crystal & functional & remark & adsorption energy referenced to the isolated gas-phase atom (negative if bound) [eV] \\
\hline
isolated Pd atom on pristine Pnma-NiSi(010) (b < a, c) & rev-vdW-DF2 & the same calculation in r2SCAN+rVV10 missed its lab check on metal adatoms; the thin slab distorts; the surface is metastable, as it has a lower form & -4.859 \\
lone Mn adatom on biaxially stretched single-layer WS$_{2}$ (1.5% tensile strain) & r2SCAN+rVV10 & this method missed its lab check on metal adatoms; may depend on the cell and k-mesh; functionals disagree on its spin & -0.719 \\
Mo on 1L 1T-HfSe$_{2}$ (one adsorbed atom) & HSE06+D3(BJ)//r2SCAN+rVV10 & the same calculation in r2SCAN+rVV10 missed its lab check on metal adatoms & -3.014 \\
a single Zn adatom on Rh(110) & DFT-PBEsol & the same calculation in r2SCAN+rVV10 missed its lab check on metal adatoms & -2.668 \\
one Ag adatom on strained Al(111) (ε$_{xx}$ = ε$_{yy}$ = +3%) & r2SCAN+rVV10 & this method missed its lab check on metal adatoms & -2.492 \\
O monomer on W(100) & RPBE & not checked against measurements & -6.868 \\
one Ag adatom on a θ-TaN(0001) slab whose next N layer is wholly NH & r2SCAN+rVV10 & this method missed its lab check on metal adatoms; the program warned about an electronic state; the slab's magnetism may be an artefact; an idealized termination & -0.624 \\
lone Pt adatom on biaxially stretched single-layer MoS$_{2}$ (3% tensile strain) & HSE06+D3(BJ)//r2SCAN+rVV10 & the same calculation in r2SCAN+rVV10 missed its lab check on metal adatoms & -3.189 \\
single Cl adatom on bare rutile TiO2(110) & rev-vdW-DF2 & not checked against measurements; depends on the slab's thickness & -1.112 \\
a single Bi adatom on Pt(111) & RPBE & the same calculation in r2SCAN+rVV10 missed its lab check on metal adatoms & -3.848 \\
single silver adatom on bare WC(0001) ending in W & rev-vdW-DF2 & the same calculation in r2SCAN+rVV10 missed its lab check on metal adatoms & -2.755 \\
Mn adatom on bare GaAs(110) & DFT-PBEsol & the same calculation in r2SCAN+rVV10 missed its lab check on metal adatoms & -2.595 \\
a single V adatom on Ru(0001) & r2SCAN+rVV10 & this method missed its lab check on metal adatoms & -4.984 \\
B monomer on Zn(0001) & DFT-PBEsol & not checked against measurements; the adatom is metastable, as it's lower once it enters or rearranges the surface; the adatom is partly embedded, or the surface buckles under it & -3.631 \\
Ag on 1L 1T-ZrS$_{2}$ (one adsorbed atom) & r2SCAN+rVV10 & this method missed its lab check on metal adatoms; may depend on the cell and k-mesh & -1.756 \\
Ge adatom on bare AlN(10$\bar{1}$0) & rev-vdW-DF2 & not checked against measurements & -3.000 \\